CuPt-ordered InGaAs2 (space group R3m), neutral As vacancy (next to 1 Ga and 3 In), 28-atom cell, from the pure elements / PBEsol / formation energy E_f 1.91 eV
4Ha-NbSe2, 2D form, number of layers: 4 / PBE+D3(BJ) / density of states within about 0.2 eV of the Fermi energy 0.866 states/eV per atom
Ge2SiC (space group P3m1) / r2SCAN+rVV10 / computed E_gap 0.00 eV
TiNbO4 (space group I-4m2), (100) surface, 7.8 Å film / r²SCAN / E_vac − E_F 3.68 eV
ordered CdS0.5Se0.5 (space group P3m1) / r²SCAN / lattice constant a 4.252 angstrom / lattice constant c 6.936 angstrom
Al2GaAs3, (100)-cut slab, parent-cubic {110} orientation, with a thickness of about 8 Å / revPBE / ionisation energy 5.18 eV
NiTe2 (space group Pa-3), neutral Te vacancy, 24-site supercell, μ_Te at the Te-rich limit / SevenNet-l3i5 (machine-learned potential) / formation energy E_f 0.94 eV
β-Ti4Bi2O11, Pb atom occupying a Bi lattice site, 1 out of 4 / PET-OMat-S (machine-learned potential) / substitutional energy 0.80 eV
Nb2Ta2C3 (space group R3m) / r²SCAN (remark: doubtful: it includes the strain energy of another functional's geometry) / formation energy per atom -0.67 eV/atom
HfWO5 (space group Pm) / PBE / density of states within about 0.4 eV of the Fermi energy 0.033 states/eV per atom
FeCo, (001)-cut slab, ~8 Å thick ({110} of the parent cubic lattice), outermost Fe replaced by Ru / PBE / E_vac − E_F 4.89 eV
Sb2BiBrI2 (space group P2_1), (100)-oriented surface, 8.7 Å slab / HSE06@PBE / ionisation energy 5.81 eV